Computed values

crystal; space group; system; functional; remark; result
ordered Mg0.5Cd0.5SiP2; No. 82; -; the study of doping limits (r2SCAN, against HSE06's band edges); -; "n-type doping limit below the conduction-band bottom -0.18 eV; p-type doping limit above the valence-band top 0.25 eV"
ZnTa8(100); No. 139; -; r2SCAN meta-GGA; -; surface energy 2.58 J/m²
beta-VTeO4; P21/c; -; r2SCAN+U; the magnetic order is undecided; magnetic moment 0.17 μB per atom
ordered Ba0.5Sr0.5O; No. 166; -; r2SCANh; -; magnetic moment 0.00 μB per atom
BaGd2Mn2O7; P42/mnm; -; r2SCAN meta-GGA; the magnetic order is undecided; "largest atomic moment 6.83 μB; magnetisation 0.00 T; size of the spin polarisation at Fermi level 0.00 %; lead of parallel spins over the best other order -7 meV per magnetic atom"
NbTiCrO6; No. 102; -; r2SCAN+U+rVV10; -; "density 5.00 g/cm³; energy above competing phases 6 meV/atom"
Zr6N(10-11); No. 164; -; r2SCAN meta-GGA; -; surface energy 1.93 J/m²
Cu2MgCa2(111); No. 15; -; r2SCAN meta-GGA; -; work function 2.70 eV
BaHgO2; R-3m; -; r2SCAN+rVV10; -; magnetic moment 0.00 μB per atom
Pt8Tc; No. 139; -; r2SCAN meta-GGA; -; "largest atomic moment 1.54 μB; magnetisation 0.24 T; size of the spin polarisation at Fermi level 22 %; lead of parallel spins over the best other order 46 meV per magnetic atom"
HfGd2B4; No. 12; -; r2SCAN meta-GGA; -; volume 14.0 Å³ per atom
Al3Fe4; No. 166; -; r2SCAN meta-GGA; -; volume 12.6 Å³ per atom
K2AgVS4; Fddd; -; r2SCAN meta-GGA; -; electronic permittivity by r2SCAN 4.40
cadmium oxyorthosilicate; No. 129; -; HSE06 hybrid DFT; -; calculated band gap 2.55 eV
NbCoO4; No. 109; -; r2SCAN+rVV10; -; magnetic moment 0.00 μB per atom
Y3HoO6(111); No. 206; -; HSE06, as a correction to r2SCAN+rVV10; 4f levels left out; "ionisation energy by HSE06 at the most stable face 6.90 eV; electron affinity by HSE06 1.30 eV"
SnPbTeSe; No. 160; -; QSGW with the vertex; -; "band gap by QSGW with the vertex 0.45 eV; least direct gap by QSGW with the vertex 0.49 eV"
Sr4Mg4ZnCo3P8O32; No. 1; -; r2SCAN+U; the magnetic order is undecided; magnetic moment 0.06 μB per atom
AlTa2C; No. 194; neutral V_Al; DFT-LDA; -; change of the net moment by a vacancy 0.00 μB
Sc5O; No. 15; -; r2SCAN meta-GGA; -; calculated band gap 0.00 eV
ordered MgPbAs1.5P0.5; No. 5; -; r2SCAN+rVV10; -; "shear modulus 21 GPa; Young's modulus 56 GPa"
Pt4La4Sr; No. 87; -; r2SCAN meta-GGA; -; "elongation of the equilibrium shape 1.04; flatness of the equilibrium shape 1; share of the equilibrium shape on its main form of face 29 %; mean surface energy of the equilibrium shape 0.697 J/m²; formation energy of a 5 nm particle -0.922 eV per atom; sphericity of the equilibrium shape 0.89"
MgEr2Te4; No. 227; -; r2SCAN+rVV10; -; "density 6.07 g/cm³; energy above competing phases 10 meV/atom"
Rh5Ti; No. 123; -; r2SCAN meta-GGA; -; "shear modulus 145 GPa; Young's modulus 368 GPa"
CoFe6; No. 166; -; r2SCAN meta-GGA; -; "shear modulus 67 GPa; Young's modulus 180 GPa"
BaNa2Si2O6; No. 4; -; r2SCAN meta-GGA; -; formation energy -2.86 eV per atom
Pb2Ca5SbBr16; No. 1; -; HSEsol; -; "calculated least direct gap 2.35 eV; density 3.91 g/cm³; energy above competing phases 58 meV/atom"
bismuth oxytelluride; No. 139; -; QSGW; -; least direct gap by QSGW 1.78 eV
Al31AuO48; No. 146; -; r2SCAN meta-GGA; -; "shear modulus 155 GPa; Young's modulus 386 GPa"
ordered Mg1.5Cd1.5Rh(01-18); No. 160; -; r2SCAN meta-GGA; -; surface energy 0.98 J/m²
Tc2PaLu; No. 225; -; r2SCAN meta-GGA; -; volume 19.3 Å³ per atom
Cd2Li7; No. 164; -; r2SCAN meta-GGA; -; "density 2.73 g/cm³; energy above competing phases 2 meV/atom; cohesive energy 1.62 eV/atom; states at Fermi level 0.46 per eV per atom"